{"compound": "BaAu2Te2S6", "space_group": "P-1", "method": "r²SCAN+rVV10", "elastic constant (C11) [GPa]": 20.1, "elastic constant (C12) [GPa]": 8.9, "elastic constant (C13) [GPa]": 9.0, "elastic constant (C22) [GPa]": 26.0, "elastic constant (C23) [GPa]": 11.8, "elastic constant (C33) [GPa]": 28.4}
{"compound": "Ca2PtRhO6", "space_group": "C2/m", "method": "r2SCAN", "elastic constant (C46) [GPa]": -5.0}
{"compound": "CaMgNi2Ge2", "space_group": "P-3m1", "method": "r2SCAN", "elastic constant (C11) [GPa]": 188, "elastic constant (C12) [GPa]": 58.4, "elastic constant (C13) [GPa]": 33.3, "elastic constant (C33) [GPa]": 132, "elastic constant (C44) [GPa]": 38.1, "elastic constant (C14) [GPa]": 17.9}
{"compound": "Sc2AuSi2", "space_group": "C2/m", "method": "r2SCAN", "elastic constant (C44) [GPa]": 62.7, "elastic constant (C55) [GPa]": 65.6, "elastic constant (C66) [GPa]": 66.5, "elastic constant (C15) [GPa]": 3.6, "elastic constant (C25) [GPa]": 10.7, "elastic constant (C35) [GPa]": 7.8}
{"compound": "MgCoBO4", "space_group": "Pnma", "method": "r²SCAN+U", "elastic constant (C44) [GPa]": 164, "elastic constant (C55) [GPa]": 120, "elastic constant (C66) [GPa]": 93.7}
{"compound": "LaIn4", "space_group": "Imma", "method": "r2SCAN", "elastic constant (C44) [GPa]": 25.5, "elastic constant (C55) [GPa]": 23.3, "elastic constant (C66) [GPa]": 30.8}
{"compound": "Sr2AgAuO4", "space_group": "C2/m", "method": "r2SCAN", "elastic constant (C44) [GPa]": 23.5, "elastic constant (C55) [GPa]": 42.2, "elastic constant (C66) [GPa]": 37.0, "elastic constant (C15) [GPa]": -0.3, "elastic constant (C25) [GPa]": 4.2, "elastic constant (C35) [GPa]": 3.0}
{"compound": "MgAg4Al", "space_group": "Amm2", "method": "r2SCAN", "elastic constant (C11) [GPa]": 115, "elastic constant (C12) [GPa]": 90.7, "elastic constant (C13) [GPa]": 79.1, "elastic constant (C22) [GPa]": 98.4, "elastic constant (C23) [GPa]": 89.1, "elastic constant (C33) [GPa]": 114}
{"compound": "BaSr3O4", "space_group": "Pm-3m", "method": "r2SCAN", "elastic constant (C11) [GPa]": 165, "elastic constant (C12) [GPa]": 49.1, "elastic constant (C44) [GPa]": 47.9}
{"compound": "MnTiSe3", "space_group": "P21/m", "method": "r²SCAN+rVV10", "elastic constant (C11) [GPa]": 93.3, "elastic constant (C12) [GPa]": 26.8, "elastic constant (C13) [GPa]": 16.2, "elastic constant (C22) [GPa]": 111, "elastic constant (C23) [GPa]": 17.5, "elastic constant (C33) [GPa]": 46.7}
{"compound": "Y4CSe3", "space_group": "Cmmm", "method": "r2SCAN", "elastic constant (C44) [GPa]": 49.4, "elastic constant (C55) [GPa]": 86.1, "elastic constant (C66) [GPa]": 45.9}
{"compound": "WRuB4", "space_group": "P-6m2", "method": "r2SCAN", "elastic constant (C11) [GPa]": 531, "elastic constant (C12) [GPa]": 199, "elastic constant (C13) [GPa]": 120, "elastic constant (C33) [GPa]": 947, "elastic constant (C44) [GPa]": 237}
{"compound": "ZrTaCr", "space_group": "Imma", "method": "r2SCAN", "elastic constant (C11) [GPa]": 182, "elastic constant (C12) [GPa]": 85.0, "elastic constant (C13) [GPa]": 90.2, "elastic constant (C22) [GPa]": 214, "elastic constant (C23) [GPa]": 109, "elastic constant (C33) [GPa]": 150}
{"compound": "Ge7Si9", "space_group": "P1", "method": "r2SCAN", "elastic constant (C45) [GPa]": 0.0, "elastic constant (C46) [GPa]": 0.0, "elastic constant (C56) [GPa]": 0.0}
{"compound": "Ba3Bi4O", "space_group": "P21/c", "method": "r²SCAN+rVV10", "elastic constant (C11) [GPa]": 40.6, "elastic constant (C12) [GPa]": 18.0, "elastic constant (C13) [GPa]": 24.5, "elastic constant (C22) [GPa]": 37.2, "elastic constant (C23) [GPa]": 31.3, "elastic constant (C33) [GPa]": 48.3}
{"compound": "Ni2FeGeO6", "space_group": "P1", "method": "r²SCAN+U", "elastic constant (C11) [GPa]": 358, "elastic constant (C12) [GPa]": 166, "elastic constant (C13) [GPa]": 143, "elastic constant (C22) [GPa]": 344, "elastic constant (C23) [GPa]": 139, "elastic constant (C33) [GPa]": 332}
{"compound": "La6ZnGa5", "space_group": "Immm", "method": "r2SCAN", "elastic constant (C11) [GPa]": 101, "elastic constant (C12) [GPa]": 43.2, "elastic constant (C13) [GPa]": 20.3, "elastic constant (C22) [GPa]": 79.8, "elastic constant (C23) [GPa]": 41.3, "elastic constant (C33) [GPa]": 102}
{"compound": "Cu5Sc5O13", "space_group": "P1", "method": "r2SCAN", "elastic constant (C45) [GPa]": -2.6, "elastic constant (C46) [GPa]": 3.2, "elastic constant (C56) [GPa]": 2.2}
{"compound": "MnN", "space_group": "Pmmn", "method": "r2SCAN", "elastic constant (C44) [GPa]": 34.4, "elastic constant (C55) [GPa]": 39.9, "elastic constant (C66) [GPa]": 56.2}
{"compound": "Sr3BiO6", "space_group": "P21/c", "method": "r2SCAN", "elastic constant (C44) [GPa]": 38.4, "elastic constant (C55) [GPa]": 28.0, "elastic constant (C66) [GPa]": 42.2, "elastic constant (C15) [GPa]": 8.3, "elastic constant (C25) [GPa]": -10.2, "elastic constant (C35) [GPa]": 4.4}
{"compound": "Ba2Zn3GaAl4", "space_group": "P-4m2", "method": "r2SCAN", "elastic constant (C11) [GPa]": 104, "elastic constant (C12) [GPa]": 17.9, "elastic constant (C13) [GPa]": 38.7, "elastic constant (C33) [GPa]": 86.1, "elastic constant (C44) [GPa]": 44.7, "elastic constant (C66) [GPa]": 33.5}
{"compound": "AgMgAsO4", "space_group": "I-4", "method": "r2SCAN", "elastic constant (C16) [GPa]": 1.8}
{"compound": "CaLa5Te8", "space_group": "I-4", "method": "r²SCAN+rVV10", "elastic constant (C11) [GPa]": 100, "elastic constant (C12) [GPa]": 29.1, "elastic constant (C13) [GPa]": 29.2, "elastic constant (C33) [GPa]": 97.4, "elastic constant (C44) [GPa]": 20.9, "elastic constant (C66) [GPa]": 22.8}
{"compound": "Zr2TaRh3", "space_group": "Immm", "method": "r2SCAN", "elastic constant (C11) [GPa]": 253, "elastic constant (C12) [GPa]": 178, "elastic constant (C13) [GPa]": 137, "elastic constant (C22) [GPa]": 273, "elastic constant (C23) [GPa]": 154, "elastic constant (C33) [GPa]": 278}